Calculated properties

crystal	space group	case	functional	remark	result
thermal ALD of cobalt on a Co(0001) surface from Co(iPr-amd)2 (iPr-amd = N,N'-diisopropylacetamidinate) followed by HCOOH	-	doses: 10 Pa for 2 s then 100 Pa for 10 s, with 5 s purges, iPr-amd: N,N'-diisopropylacetamidinate	a mean-field microkinetic model on optB88-vdW//rev-vdW-DF2 (worse than guessing on published processes)	this model missed its lab check; the precursor already loosens a ligand as it lands; the model has no sink for the precursor's carbon, so any that stays limits growth; saturation is unsure, as dense layers rebuild the surface; self-limited growth	net Co gain per ALD cycle at a substrate temperature of 300 °C 0.76 atoms/nm²; net Co gain per ALD cycle at a substrate temperature of 400 °C 1.2 atoms/nm²
amorphous In-Ga-O with In:Ga = 1:5	-	O atom (bonded to 1 In and 2 Ga; 3.58 Å from the defect) at an O vacancy holding two H (charge 0; as two H on metals; the missing O was bonded to 1 In and 2 Ga; nearest metals Ga at 1.6 Å, Ga at 2.1 Å, In at 2.4 Å, Ga at 3.2 Å and Ga at 3.6 Å)	LAK on r²SCAN geometries	such values missed their lab check; a learned potential made the glass	¹⁷O quadrupolar coupling constant C_Q 4.56 MHz
amorphous In-Ga-Zn oxide (In:Ga:Zn = 1:3:6)	-	Zn atom (bonded to 4 O at 1.93 to 2.05 Å), defect-free, quenched sample 8	LAK on r²SCAN geometries	such values missed their lab check; a learned potential made the glass	C_Q(⁶⁷Zn) -18.1 MHz
4H-SiC	P63mc	Al on Si's site next to a vacancy of C, in its lowest form at each charge	r2SCAN	its two charges lie on unlike sites or axes; not checked against measurements	charge-state transition level (+/0) referenced to the VBM 1.59 eV; dε(+1/0)/dP, referenced to the VBM -4 meV/GPa; pressure coefficient of EC − ε(+1/0) 6 meV/GPa
charge-compensated Y/Gd co-doped polar orthorhombic HfO2 (Pca2_1) with Y on 6.25% and Gd on 6.25% of cation sites and vacancies on 3.12% of O sites	-	stress-free, one Hf28Y2Gd2O62 SQS, homogeneous ferroelectric reversal, oxygen shifting across the cation planes via the Pbcm phase	r²SCAN+rVV10	this method missed its lab check; real films switch at far lower fields	theoretical intrinsic coercivity from the steepest slope of the polarization-reversal path, forward 22.2 MV/cm; ideal coercive field from the steepest point of the switching energy profile, backward 30.1 MV/cm
interstitial O near the interface of amorphous Al2O3 on bixbyite In2O3(001)	-	0.0 Å into the amorphous Al2O3 from interface 2, bonded to 2 Al + 1 O at charge +2, bonded to 4 In at charge -2	HSE06	one site in one model; the defect moves or rebonds away from this site	total spin magnetic moment (q = -2) 0.00 μ_B; nearest-neighbor distance of the O atom, to In, charge state -2 2.139 Å; IAO-based partial atomic charge on O at total charge -2 -0.81 e
Si2N2O (amorphous, surface groups per nm²: 1.7 NH2, 3.4 OH, 3.4 NH)	-	etch step (*NH)2(*O)Si(OH) + HF(g) + NH3(g) → (*NH)2SiF(OH) + *OH + NH3(g) (HF breaking the Si-O back bond, with NH3 as the proton's relay), Si site, starting coordination 2 O (1.62, 1.66 Å) + 2 N (1.70, 1.73 Å), rupture of the 1.66 Å bond, lateral cell area 1.18 nm²	transition-state theory on rev-vdW-DF2//r²SCAN+rVV10	r2SCAN+rVV10 missed its lab check on barriers; a higher saddle may lie on the way; a proton is already shared or passed in the adsorbed state; its edge-sharing tetrahedra may be unusually reactive; one patch of a glass that a learned potential made; one site of one small amorphous model; the surface is metastable, as it has a lower form	log₁₀[k(25 °C)/s⁻¹] for reaction from the adsorbed complex -12.1; log₁₀[k(250 °C)/s⁻¹] for reaction from the adsorbed complex -1.5; log₁₀[k(600 °C)/s⁻¹] for reaction from the adsorbed complex 4.1
amorphous In-Ga-Zn oxide (In:Ga:Zn = 3:1:1)	-	O atom (bonded to 1 In and 3 Zn; 3.60 Å from the defect) at an O vacancy with one H 4.0 Å away (charge -1; as H on metal; the missing O was bonded to 2 In and 2 Zn; the metals nearest to the vacant site are Ga at 1.6 Å, In at 1.6 Å, Zn at 2.1 Å, Ga at 3.2 Å and Zn at 3.4 Å)	r2SCAN	such values missed their lab check; a learned potential made the glass; it may ionize in a larger cell; metals trap two of the electrons, and in HSE06 such forms are almost never as stable as charge +1; the sign means little, as η is near 1	¹⁷O quadrupolar coupling constant C_Q -0.91 MHz; ηQ 0.98